{"compound": "non-crystalline InGaZnO4", "system": "O atom (neighbours Ga at 1.85 Å (which has 4 O), Zn at 2.05 Å (4 O), Zn at 2.13 Å (5 O), In at 2.15 Å (5 O); 3.01 Å from the defect) at an O vacancy (charge 0; the missing O was bonded to 1 In, 1 Ga and 1 Zn; nearest metals Ga at 1.8 Å, In at 2.1 Å, Zn at 2.4 Å, Ga at 2.8 Å and Ga at 3.2 Å), 1 eV broadening, energy scale calibrated to ZnO's measured peak", "method": "r²SCAN with a full core hole", "remark": "such values missed their lab check; a learned potential made the glass; it may ionize in a larger cell", "energy of the 5th of 5 peaks in the oxygen K-edge X-ray absorption spectrum [eV]": 544.2}
{"compound": "surface-hydroxylated m-HfO2(-111) (2.3 OH_t and 2.3 OH_br per nm²)", "system": "surface O atom (bonded to 2 Hf, and to Hf of the adsorbate; accepting an H bond from O; 0.6 Å below the adsorbate-free surface's top heavy atom) beside intact adsorbed HfBr4, coverage 0.76 per nm²", "method": "HSE06 ΔSCF on r²SCAN+rVV10 geometries", "remark": "its lab check passed, but had no case like this; at best metastable, as a reacted form is lower; a bond of the surface opens", "O 1s core ionization energy (relative to the vacuum level of the surface with no adsorbate, calibrated using one experimental peak) [eV]": 535.59, "XPS chemical shift of O 1s from the substrate component [eV]": 0.39}
{"compound": "Ga2Se3 monolayer in the α-In2Se3 structural family", "system": "at -4% biaxial strain, relaxed from a polar start, fourfold metal below and sixfold above", "method": "DFT (PBEsol)", "remark": "not checked against measurements", "E_VBM − E_vac (top side) [eV]": -5.619, "vacuum-aligned CBM (top-side vacuum reference) [eV]": -4.765}
{"compound": "amorphous indium gallium zinc oxide with an atomic ratio of In:Ga:Zn = 2:1:1", "system": "H atom (neighbours Ga at 1.78 Å (which has 4 O), In at 2.03 Å (5 O); nearest O at 2.40 and 2.59 Å) at interstitial H (charge -1; as H on metal; nearest metals Ga at 1.8 Å, In at 2.0 Å, Zn at 2.5 Å, In at 3.1 Å and Ga at 3.2 Å)", "method": "LAK on r²SCAN geometries", "remark": "such values missed their lab check, which had only other elements; a learned potential made the glass; usually not the lowest form at this charge", "²H quadrupole coupling constant C_Q [MHz]": 0.033, "EFG asymmetry parameter η": 0.71}
{"compound": "bare Cu(111)", "system": "trimethoxy(propyl)silane adsorbed, 1.48 nm² cell", "method": "transition-state theory on r²SCAN+rVV10", "Arrhenius Ea for molecular desorption at 250 °C [eV]": 1.20, "log10(A_des / s⁻¹) for molecular desorption at 250 °C": 18.7, "log10 of the first-order rate constant for molecular desorption in s⁻¹ at 150 °C": 4.3, "log10 of the first-order rate constant for molecular desorption in s⁻¹ at 250 °C": 7.1, "log10 of the first-order rate constant for molecular desorption in s⁻¹ at 350 °C": 8.9, "log10 of the first-order rate constant for molecular desorption in s⁻¹ at 450 °C": 10.2}
{"compound": "neutral F atom interacting with a neutral Nb atom in vacuum", "system": "lowest electronic state found, the interaction energy over the bare nuclei's repulsion", "method": "scalar-relativistic r²SCAN", "remark": "not checked against measurements", "screening function Φ(R = 1.1 Å)": 0.00534, "screening function Φ(R = 1.2 Å)": 0.00304, "screening function Φ(R = 1.3 Å)": 0.00138, "screening function Φ(R = 1.4 Å)": 0.000187, "screening function Φ(R = 1.5 Å)": -0.000669, "screening function Φ(R = 1.6 Å)": -0.00130}
{"compound": "amorphous indium gallium zinc oxide with an atomic ratio of In:Ga:Zn = 4:2:3", "system": "O atom (neighbours Ga at 1.89 Å (which has 5 O), In at 2.08 Å (6 O), In at 2.12 Å (6 O); 2.73 Å from the defect) at interstitial H (charge -1; as H on metal; nearest metals In at 1.7 Å, In at 2.4 Å, In at 3.1 Å, Zn at 3.3 Å and Zn at 3.6 Å)", "method": "LAK ΔSCF on r²SCAN geometries", "remark": "not checked against measurements; a learned potential made the glass; usually not the lowest form at this charge; without the cell's charged background, about 0.2 eV higher per unit of positive charge", "XPS chemical shift ΔEb of the O 1s level relative to its mean in the defect-free film [eV]": -0.31}
{"compound": "beta-silicon nitride", "space_group": "P63/m, #176", "system": "pair made of a C atom occupying a N lattice site and a N vacancy, charge +2, on the N site with 3 Si at 1.73 Å and the N site with 3 Si at 1.73 to 1.74 Å", "method": "r2SCAN meta-GGA", "average net Bader charge of 2 nitrogen atoms at a distance of 3.6 Å from the defect centre [e]": -2.31, "average net Bader charge of 2 nitrogen atoms at a distance of 3.7 Å from the defect centre [e]": -2.29, "QTAIM charge of a single Si atom 3.7 Å away from the defect centre [e]": 2.96, "average net Bader charge of 4 nitrogen atoms at a distance of 4.1 Å from the defect centre [e]": -2.30}
{"compound": "MgCl2(10-14)", "system": "reaction Mg* + 2 Cl* + 2 HI(g) → Mg vacancy + MgI2(g) + 2 HCl(g) at a top Mg atom (originally bonded to 5 Cl), 1.56 nm² cell", "method": "ωB97M-V//r²SCAN+rVV10", "remark": "r2SCAN+rVV10 missed its lab check on which materials etch", "overall reaction energy, normalized per atom removed [eV]": 3.26}
{"compound": "interstitial Se inside the layer in free-standing monolayer WSe2 (2H) under 2% biaxial tension", "method": "rev-vdW-DF2", "remark": "the same atoms are lower as another defect; such values missed their lab check", "E(0/1+) - E_VBM [eV]": 0.45, "E_CBM - E(0/1+) [eV]": 0.92, "ε(+1/0) − E_vac [eV]": -4.96, "E(1-/0) - E_VBM [eV]": 1.54, "E_CBM - E(1-/0) [eV]": -0.18, "ε(0/-1) − E_vac [eV]": -3.86}
{"compound": "Co substituting for Ru at the Σ3 (112)[1-10] symmetric tilt grain boundary in CsCl-type RuAl", "system": "one solute atom per 0.87 nm²", "method": "r2SCAN meta-GGA", "remark": "not checked against measurements; the host has moments that may be an artifact", "change in ideal work of separation per segregant atom, Rice-Wang thermodynamic model, segregant at its most favourable site on either fracture surface (negative if embrittling) [eV]": -0.58, "areal change in separation energy caused by the solute, for the most favorable site on either fracture surface [J/m2]": -0.11, "surface segregation energy from a substitutional site in bulk RuAl, solute at its most stable site on either fracture surface (negative if bound) [eV]": -0.70}
{"compound": "zinc oxide (ZnO)", "system": "Sb atom occupying a Zn lattice site, charge +1", "method": "r2SCAN meta-GGA", "QTAIM charge of a single O atom 2.0 Å away from the defect centre [e]": -1.28, "average net Bader charge of 3 oxygen atoms at a distance of 2.1 Å from the defect centre [e]": -1.27, "average net Bader charge of 2 zinc atoms at a distance of 3.1 Å from the defect centre [e]": 1.26, "average net Bader charge of 2 zinc atoms at a distance of 3.2 Å from the defect centre [e]": 1.27, "QTAIM charge of a single O atom 3.3 Å away from the defect centre [e]": -1.28, "average net Bader charge of 5 zinc atoms at a distance of 3.4 Å from the defect centre [e]": 1.27}
{"compound": "clean Mo(110) surface", "system": "MoCl5 adsorbed on a full inhibitor layer of diethyl sulfide (bound by Et2S → C2H5S* + C2H5*; 2.6 per nm²), less one molecule per cell,, 1.54 nm² cell", "method": "optB88-vdW//r²SCAN+rVV10", "remark": "not checked against measurements; the reference layer relaxed to a lower form", "molecular ΔE_ads (negative for binding) [eV]": -6.17}
{"compound": "F-atom loss on electron ionization of gaseous HfF3 (products: HfF2⁺ + F + 2 e⁻)", "method": "CCSD(T)//ωB97X-D3(BJ)", "remark": "not checked against measurements", "thermodynamic threshold energy at 0 K [eV]": 14.41}
{"compound": "gas-phase ion-pair formation e⁻ + Ta(NEt)Br3 → Ta(NEt)Br2⁺ + Br⁻ + e⁻", "method": "B2GP-PLYP-D3(BJ)//ωB97X-D3(BJ)", "remark": "not checked against measurements", "thermodynamic threshold energy at 0 K [eV]": 8.64}
{"compound": "(101) surface of α-cristobalite SiO2 with 4.9 Q³ silanols/nm²", "system": "band of the O-H stretch of weakly hydrogen-bonded OH bonded to Si (2 modes per cell) at the reacting site before the step O-H* + SiMe2(NMe2)2 → O-SiMe2(NMe2)* + HNMe2, 1.6 nm² cell", "method": "r²SCAN+rVV10", "remark": "such values missed their lab check in r2SCAN+rVV10", "ω_harm (intensity-weighted mean) [cm^-1]": 3697, "vibrational wavenumber in the harmonic approximation with hydrogen exchanged for deuterium [cm^-1]": 2693}
{"compound": "bond cleavage in adsorbed HCHO yielding CH2* + O* on the Mo/Si termination of tetragonal MoSi2(110)", "method": "r²SCAN+rVV10//rev-vdW-DF2", "remark": "not checked against measurements", "reaction energy relative to isolated adsorbed species, without coadsorbate interactions [eV]": -0.86}
{"compound": "a-In-Ga-O (cation ratio In:Ga = 1:1)", "system": "O atom (bonded to 3 Ga; 2.70 Å from the defect) at an O vacancy holding two H (charge 0; as two H on metals; the missing O was bonded to 1 In and 2 Ga; nearest metals Ga at 1.9 Å, Ga at 2.0 Å, In at 2.2 Å, In at 3.2 Å and Ga at 3.2 Å)", "method": "r2SCAN meta-GGA", "remark": "not checked against measurements; a learned potential made the glass; with the core hole its sign may differ", "initial-state O 1s binding energy relative to the average for oxygen in the defect-free film [eV]": -0.23, "initial-state contribution to the O 1s binding energy shift, referenced to the same atom with no defect present [eV]": 0.00}
{"compound": "non-crystalline SiBCN with 8 atom % H (represented by Si28B24N54C8H10)", "system": "reaction Si-C + H2 → Si-H + H-C of one molecule with one Si-C bond, at one 1.77 Å bond picked for a low transition state and for a low product, with the attacked Si bonded to 2 N and 1 C, and the leaving C to 1 B and 2 Si at angles of 110° and 117° to the bond", "method": "r²SCAN+rVV10", "remark": "not checked against measurements; the glass is a bond-switching model; this glass's gap and easiest reactions may be those of defects", "energy of the unreacted molecule adjacent to the bond vs. the isolated molecule and guest-free glass [eV]": -0.14}
{"compound": "gallium nitride (GaN)", "space_group": "P63mc, #186", "system": "Ca_Ga at the (0001) extrinsic stacking fault, charge -1", "method": "r2SCAN meta-GGA", "Bader charge of Ca at the site nearest the fault plane [e]": 1.43, "shortest interatomic distance from Ca at the site adjacent to the fault plane (closest site) [angstrom]": 2.21, "QTAIM charge of Ca at a site remote from the fault [e]": 1.44, "shortest interatomic distance to Ca at a site far from the fault [angstrom]": 2.216}
{"compound": "a single Co adatom on Ir(100)", "method": "RPBE", "remark": "the same calculation in r2SCAN+rVV10 missed its lab check on metal adatoms", "adsorption energy relative to the free atom (negative = bound) [eV]": -4.278}
{"compound": "amorphous Ga2O3", "system": "O atom (bonded to 3 Ga; 2.50 Å from the defect) at interstitial H (charge +1; as a hydroxyl; nearest metals Ga at 2.4 Å, Ga at 2.5 Å, Ga at 2.8 Å, Ga at 3.3 Å and Ga at 3.3 Å)", "method": "r2SCAN meta-GGA", "remark": "not checked against measurements; a learned potential made the glass; includes a lasting rearrangement of the glass; without the cell's charged background, about 0.2 eV higher per unit of positive charge; with the core hole its sign may differ", "initial-state O 1s binding energy relative to the average for oxygen in the defect-free film [eV]": -0.27, "initial-state contribution to the O 1s binding energy shift, referenced to the same atom with no defect present [eV]": -0.06}
{"compound": "neutral Os atom interacting with a neutral Bi atom in vacuum", "system": "lowest electronic state found, relative to the separate atoms", "method": "scalar-relativistic Hartree-Fock", "remark": "not checked against measurements", "interaction energy at a separation of 0.45 Å [eV]": 8223.7, "interaction energy at a separation of 0.5 Å [eV]": 5709.3, "interaction energy at a separation of 0.6 Å [eV]": 2986.7, "interaction energy at a separation of 0.7 Å [eV]": 1682.5, "interaction energy at a separation of 0.8 Å [eV]": 991.3, "interaction energy at a separation of 0.9 Å [eV]": 606.1}
{"compound": "a-HfO2/a-Al2O3 interface with a nearby oxygen vacancy", "system": "0.9 Å into the amorphous HfO2 from interface 1, total charge +1, reaction: H in the O vacancy → the vacancy + H on a nearby anion", "method": "r²SCAN + harmonic transition-state theory", "remark": "one path at one site in one model; an end point may not be fully relaxed; only H's modes are counted, with one too many at the saddle; no tunnelling; not checked against measurements", "KIE (kH/kD) of the forward reaction at 125 °C": 0.8, "KIE (kH/kD) of the forward reaction at 400 °C": 0.9, "ratio of reverse rate constants for H and D, kr(H)/kr(D), at 125 °C": 1.6, "ratio of reverse rate constants for H and D, kr(H)/kr(D), at 400 °C": 1.3}